rSCAN gives La2Pd5Pt3Al6 [Pm] (remark: doubtful: it includes the strain energy of another functional's geometry) a mixing energy relative to LaPt4Al3 and LaPd4Al3 in the R-3m structure of 35.25 meV/atom.
HSEsol gives Mg3InLa2PtLi [Cm] a calculated band-gap energy of 0.00 eV.
DFT-PBEsol gives Ru substituting for Fe in AgFeF4 [Cmcm] (1 in 6) (remark: not the ground state) a net spin magnetic moment per cell of 26 μ_B and a maximum atom-resolved spin moment of 3.966 μ_B.
DFT-PBEsol gives CaBi [P63/mmc] a mean atomic volume of 33.7 Å³ per atom.
DFT (r2SCAN) gives ZrV2WN2 [Pmma] a mean atomic volume of 11.8 Å³ per atom.
SevenNet-l3i5 (machine-learned potential) gives Cd substituting for In in InGaZnO4 [R3m] (1 in 4) a substitution energy E_sub of 2.38 eV.
r2SCAN+SOC predicts that a (100) slab of TiPt7 [I4/mmm] (9.7 Å thick layer) (remark: doubtful: it includes the strain energy of another functional's geometry) has a surface formation energy of 2.23 J/m^2.
HISS gives a sheet of AuAsTe [Pca21] (2 layers) an ionization potential of 5.19 eV.
DFT-PBEsol gives InGa2N2As [P3m1] a bulk modulus B of 109 GPa.
DFT (r2SCAN) gives the (11-20) surface of CoPdCuSn [P3m1] (3.9 Å film) a surface formation energy of 0.91 J/m^2.
evGW0@r2SCAN predicts that a neutral Cr vacancy in RbCrC2O6 [R-3] (40-atom cell) has a calculated largest spacing between adjacent energy levels near the Fermi level of 2.343 eV.
DFT (r2SCAN) gives the Lu_Y defect in Y2Mo2O7 pyrochlore (1 out of 8) a substitution energy E_sub of 0.31 eV.
DFT-PBEsol gives the Hf_Ti defect (site 2 of 3) in ScTi5Co6 [C2/m] (1 out of 10) a substitution energy E_sub of 0.19 eV.
DFT-PBEsol gives Al3B5P5As3 [P3m1] a calculated gap between the highest occupied and lowest unoccupied levels of 0.000 eV.
rVV10 gives TiPtSe3Te [Cm] (remark: doubtful: it relaxed to a cell whose proportions differ from the given one's by over 8%) a mean atomic volume of 24.1 Å³ per atom.
DFT-PBEsol predicts that ZrTi3C2S2 [P3m1] has a bulk modulus B of 190 GPa.
hybrid DFT (HSE06) predicts that the In_Pd defect in Ag2PdSn [P-6m2] (1 out of 9) (remark: doubtful) has a density of electronic states g(E) within roughly 0.4 eV on either side of the Fermi level of 0.356 states/eV per atom.
HISS predicts that the Bi_V defect (site 2 of 2) in Mo2V2S3Se5 [Pm] (1 out of 4) has a maximum atom-resolved spin moment of 1.700 μ_B.
DFT (r2SCAN) gives a neutral Ni-on-Ga antisite in Ni5GaBi [P4/mmm] (28-atom cell, from the pure elements) an E_form of 1.72 eV.
DFT-PBEsol predicts that the Va_Ag^{×} defect in Ba2AgCu [P-1] (pure-element reservoirs, 32-atom supercell) has an E_form of 0.74 eV.
WC predicts that a (110) slab of Mn4FePtNi4 [P4/m] (18.8 Å thick layer) (remark: doubtful: the cells may differ in a second way, such as a distortion that only some of them made, so their differences needn't come from the stated change) has a magnetic moment per atom of 2.09 Bohr magnetons per atom.
PET-OMat-S (machine-learned potential) predicts that a (110) slab of Cu2CdSiS2Te2 [Fmm2] (14.4 Å thick layer) has a surface formation energy of 0.31 J/m^2.
DFT (r2SCAN) predicts that the Zr_Mo defect in scheelite-type BaMoO4 (1 out of 4) has a net spin magnetic moment per cell of 2 μ_B and a maximum atom-resolved spin moment of 0.721 μ_B.
HLE16 gives the I_i^{×} defect in AgTlI2 [I4/mcm] (32 atoms per supercell) a net spin magnetic moment per cell of 1 μ_B and a maximum atom-resolved spin moment of 0.310 μ_B.
DFT (LDA) predicts that SrCaPd2O6 [Amm2] has a m_h* (harmonic average over directions) of 2.067 mₑ, a maximum zone-centre vibrational frequency of the computational cell of 669.5 cm⁻¹ and a mixing energy relative to CaPdO3 and SrPdO3 in the Cmcm structure of 7.476 meV/atom.
DFT-PBEsol gives the Cu_Pd defect (site 1 of 5) in MgVPd14 [P4/mmm] (1 out of 28) (remark: doubtful) a net spin magnetic moment per cell of 1.427 μ_B.
DFT (r2SCAN) predicts that HfZr6In [P-6m2] has an a-axis lattice constant of 6.405 Å and a cell length c of 5.157 Å.
DFT (r2SCAN) predicts that Y2Ta2C3 [C2/m] has a mean atomic volume of 15.6 Å³ per atom.
DFT-PBEsol predicts that a neutral Pt vacancy in LaPt [Cmcm] (24-atom cell, La-rich) has an E_form of -0.01 eV.
DFT (r2SCAN) predicts that WReS4 [Cm] has a calculated band-gap energy of 0.00 eV.
hybrid DFT (HSE06) predicts that a (10-10) slab of Y2Zn6Ge3 [P-62m] (6.5 Å thick layer) has a work function φ of 3.68 eV.
PET-OMAD-S (machine-learned potential) gives Rb2AuBr4 [P4/mmm] an elastic tensor component C44 of 6.74 GPa, a maximum zone-centre vibrational frequency of the computational cell of 187.6 cm⁻¹, a Hill-averaged Poisson ratio of 0.244, a polycrystalline P-wave velocity of 2.133 km s⁻¹, a transverse elastic wave velocity in the polycrystal of 1.242 km s⁻¹ and a Debye temperature derived from elastic moduli of 124.0 K.